DFT results

C-doped InP (F-43m, 6.1×10²⁰ cm⁻³, 3.12% of In sites substituted) (periodic array of neutral dopants, at the undoped r2SCAN+rVV10 lattice, site symmetry 3m, no spin-orbit coupling) was studied in r²SCAN (remark: not checked against measurements; another form is close in energy, and other methods may prefer it), where its share of the conduction band edge on C equals 2.9 % and its spin splitting of the conduction band edge (minority minus majority) equals 0.049 eV.